crystal  space group  system  method  slab thickness between the outermost non-H nuclei [Å]  minimum interatomic distance excluding H atoms [Å]
Si (silicon)  -  (001) surface, H-capped slab of thickness 16.3 Å  DFT-PBEsol  14.90  2.342
ordered Si0.5Ge0.5  Pmma  (100) surface, H-capped slab of thickness 4.0 Å  DFT-PBE  1.941  2.350
hexagonal-diamond germanium  P6_3/mmc  (11-20) surface, H-capped slab of thickness 8.0 Å  DFT-PBEsol  5.925  2.437
3C-silicon carbide  -  (110) surface, H-capped slab of thickness 10.8 Å  DFT-PBE  9.282  1.879
SnGe  R-3m  (11-20) surface, 4.3 Å film, hydrogen-capped  DFT-PBEsol  2.263  2.442